First-principles data

Ru(10$\bar{1}$0) (clean surface), surface Ru atom (bonded to 8 Ru; level with the surface's top heavy atom; one of 8 alike) / PBEsol ΔSCF on r²SCAN+rVV10 geometries / binding energy E$_{b}$ of the ruthenium 3d5/2 level with respect to the Fermi energy after calibration to one experimental line: 279.53 eV / ΔBE(Ru 3d5/2) vs. the substrate peak: -0.46 eV
clean RuAl(110), surface Ru atom (bonded to 6 Al and 4 Ru, and to Cl of the adsorbate; level with the adsorbate-free surface's top heavy atom; one of 3 alike) beside reacted WCl6 (split into Cl4W (on Al and Ru) and 2 × Cl (on Al and Ru)), coverage 1.00 × 10¹⁴ cm⁻² / r²SCAN ΔSCF on r²SCAN+rVV10 geometries (remark: its lab check passed, but had no case like this; its calibration, in a metal, may not carry over; other products may be lower) / binding energy E$_{b}$ of the ruthenium 3d5/2 level with respect to the Fermi energy after calibration to one experimental line: 278.68 eV
bare RuO2(110), surface Ru atom (bonded to 5 O; 1.4 Å below the surface's top heavy atom; one of 6 alike) / RPBE ΔSCF on r²SCAN+rVV10 geometries (remark: its calibration, in a metal, may not carry over) / binding energy E$_{b}$ of the ruthenium 3d5/2 level with respect to the Fermi energy after calibration to one experimental line: 280.48 eV
p(2×1)-O/Mo(110) (0.5 ML, threefold hollow), Ru atom (in C8H10O2Ru; bonded to 6 C, and to O and 2 Mo of the surface) of reacted tricarbonyl(2,3-dimethylbutadiene)ruthenium (split into C8H10O2Ru (on Mo and O) and CO (on Mo)), coverage 0.89 × 10¹⁴ cm⁻² / PBEsol ΔSCF on r²SCAN+rVV10 geometries (remark: its lab check passed, but had no case like this; its calibration, in a metal, may not carry over; other products may be lower; less sure for a transition metal in a compound) / binding energy E$_{b}$ of the ruthenium 3d5/2 level with respect to the Fermi energy after calibration to one experimental line: 280.55 eV
bare NiSi(010), in the setting Pnma, whose b is the shortest axis, Ru atom (in C10H10Ru; bonded to H and 9 C, and to Si of the surface) of reacted RuCp2 (rearranged), coverage 0.89 per nm² / r²SCAN ΔSCF on r²SCAN+rVV10 geometries (remark: its lab check passed, but had no case like this; the thin slab distorts; the surface is metastable, as it has a lower form; its calibration, in a metal, may not carry over; other products may be lower; less sure for a transition metal in a compound) / binding energy E$_{b}$ of the ruthenium 3d5/2 level with respect to the Fermi energy after calibration to one experimental line: 281.07 eV